Crystal; Space group; Functional; Remark; Energy relative to the composition-weighted average of Ti3ZnN and Ti3ZnC in their Pm-3m forms [meV per atom]
Zn3Ti9CN2; P-3m1; SG4; doubtful: it includes the strain energy of another functional's geometry; -1.897